According to DFT-LDA, the tantalum niobium vanadium nitride TaNbVN3 in No. 156 ([1-100] axis strained uniaxially by -1%) has a N(E) within ~0.2 eV of E_F of 0.120 states/eV per atom, a strain energy of 1.783 meV per atom and a longitudinal stress in uniaxial tension (+) or compression (−) of -5.680 GPa.
According to DFT (PBEsol), hcp Ta in P63/mmc has a density ρ of 16.58 g cm⁻³, an average nearest-neighbor distance of 2.869 Å, a cell parameter a of 2.869 Å, a cell length c of 5.085 Å and a mean distance between the tantalum site and the 12 closest atoms of 2.952 Å. Experimentally, Ta (cubic, Im-3m) has a density of 16.6 g/cm³.
According to PET-OMAD-S (machine-learned potential), SnGeSiN4 in No. 6 (remark: without LO-TO splitting) has an ω_max(Γ) of 958 cm-1.
At the DFT (PBE) level, AlBN2 in No. 115 (-1% (110) biaxial strain) shows a directional harmonic mean hole mass ⟨1/m_h*⟩⁻¹ of 0.703 m₀, a strain energy of 2.414 meV per atom and a mean in-plane stress (negative in compression) of -4.646 GPa.